Computed values

* monoclinic CdSe₃TeZn₃ [Cm], -2.4% uniaxial deformation along [010]: PBE applied uniaxial stress (σ > 0 for tension) -1.483 GPa
* monoclinic Ge₃N₈SiSn₂ [Pm], +3% strain along [100], no Poisson relaxation: PBEsol applied uniaxial stress (σ > 0 for tension) 6.694 GPa
* HfMoO5 [C2/m], -1.6% uniaxial strain along [100]: PBEsol (remark: doubtful) applied uniaxial stress (σ > 0 for tension) -1.157 GPa
* CuAu-ordered GaAlN2 [P-4m2], +1.5% uniaxial strain along [001]: LDA (remark: doubtful) applied uniaxial stress (σ > 0 for tension) 2.579 GPa
* Cs2PdF6 [Fm-3m], +1% uniaxial strain along [111]: r2SCAN applied uniaxial stress (σ > 0 for tension) 0.201 GPa
* monoclinic Hf₂O₈TiZr [Pm], -3.6% strain along [001], no Poisson relaxation: PBEsol applied uniaxial stress (σ > 0 for tension) -8.994 GPa
* orthorhombic GeO₈Si₂Sn [Cmm2], -3% uniaxial deformation along [100]: PBE applied uniaxial stress (σ > 0 for tension) -13.26 GPa
* trigonal Al₂GaInO₆ [P3̄m1], +2.25% strain along [0001], no Poisson relaxation: LDA applied uniaxial stress (σ > 0 for tension) 7.832 GPa